Computed values

Crystal & Symmetry & System & Method & Substitution energy [eV] \\
\hline
triclinic Zr7C2N5 & P-1, no. 2 & P atom occupying a N lattice site (PN) (site 1 of 3), 1 in 10 & HSE06 & 2.7 \\
tetragonal NbPd6Cu & P4/mmm, no. 123 & Fe atom occupying a Cu lattice site (FeCu), 1 in 4 & PBEsol & 0.0 \\